Ru2IrO6 (No. 136) was studied in r²SCAN, where its mass density equals 8.61 g/cm³, its decomposition energy ΔE_d (compound minus competing phases) equals 0 meV atom⁻¹, its E_coh per atom equals 5.21 eV atom⁻¹ and its total DOS at the Fermi energy equals 0.31 per eV per atom.

Within r²SCAN+U, ordered CoIn0.5Al0.5O3 (No. 14) is found to have a mass density of 6.32 g/cm³ and a decomposition energy ΔE_d (compound minus competing phases) of 56 meV atom⁻¹.

Within r²SCAN+rVV10, LaNbS4 (P21/c) is found to have a mass density of 4.43 g/cm³, a decomposition energy ΔE_d (compound minus competing phases) of 117 meV atom⁻¹ and an E_coh per atom of 5.47 eV atom⁻¹.

Nb5Co4Ge (No. 12) was studied in r²SCAN, where its mass density equals 8.92 g/cm³, its decomposition energy ΔE_d (compound minus competing phases) equals 50 meV atom⁻¹, its E_coh per atom equals 5.69 eV atom⁻¹ and its total DOS at the Fermi energy equals 0.70 per eV per atom.

EuTiCr3As5 (Pnma) was studied in r²SCAN, where its mass density equals 6.47 g/cm³, its decomposition energy ΔE_d (compound minus competing phases) equals 25 meV atom⁻¹, its E_coh per atom equals 3.88 eV atom⁻¹ and its total DOS at the Fermi energy equals 0.28 per eV per atom.

Within r²SCAN, AgScIr2O6 (Cmmm) is found to have a mass density of 9.69 g/cm³, a decomposition energy ΔE_d (compound minus competing phases) of 370 meV atom⁻¹, an E_coh per atom of 5.02 eV atom⁻¹ and a total DOS at the Fermi energy of 0.60 per eV per atom.

RuB3 (No. 11) was studied in r²SCAN, where its mass density equals 6.61 g/cm³, its decomposition energy ΔE_d (compound minus competing phases) equals 95 meV atom⁻¹, its E_coh per atom equals 6.36 eV atom⁻¹ and its total DOS at the Fermi energy equals 0.27 per eV per atom.

Within r²SCAN+rVV10, Mg3AgSb3 (P-6m2) is found to have a mass density of 5.42 g/cm³, a decomposition energy ΔE_d (compound minus competing phases) of 209 meV atom⁻¹, an E_coh per atom of 2.57 eV atom⁻¹ and a total DOS at the Fermi energy of 0.23 per eV per atom.

Within r²SCAN, CaFeNiP2 (No. 119) is found to have a mass density of 4.85 g/cm³, a decomposition energy ΔE_d (compound minus competing phases) of 3 meV atom⁻¹, an E_coh per atom of 4.47 eV atom⁻¹ and a total DOS at the Fermi energy of 0.36 per eV per atom.

Within r²SCAN, TeO3 (tellurium trioxide) (No. 15) is found to have a mass density of 5.28 g/cm³, a decomposition energy ΔE_d (compound minus competing phases) of 256 meV atom⁻¹ and an E_coh per atom of 3.37 eV atom⁻¹. In experiments on TeO3 (R-3c), the density is 5.08 g/cm³ (288 to 298 K).

Within r²SCAN+rVV10, AuAl2TiS5 (No. 7) is found to have a mass density of 4.39 g/cm³, a decomposition energy ΔE_d (compound minus competing phases) of 52 meV atom⁻¹, an E_coh per atom of 4.66 eV atom⁻¹ and a total DOS at the Fermi energy of 0.14 per eV per atom.

Within r²SCAN, Be4AlHC2O (No. 186) is found to have a mass density of 2.16 g/cm³, a decomposition energy ΔE_d (compound minus competing phases) of 159 meV atom⁻¹ and an E_coh per atom of 5.05 eV atom⁻¹.